First-principles data

When a t-ZrO2 (001) slab in vacuum (P42/nmc, 6 cation layers) (Miller indices referred to a 3.6 × 3.6 × 5.2 Å cell, 4 H2O adsorbed per 26 Å² surface cell on each side) is calculated with r2SCAN+rVV10 (remark: not checked against measurements; it may have no barrier to the lower form; only metastable), the energy above the lowest structure found for this film is 63 meV per cation.